Computed values

Crystal; Space group; Case; Theory; Defect formation enthalpy ΔHf [eV]
Sc6IrAg5; C2/m; neutral Sc-on-Ag antisite (site 2 of 3), 36-atom cell, from the pure elements; DFT (r2SCAN); 1.23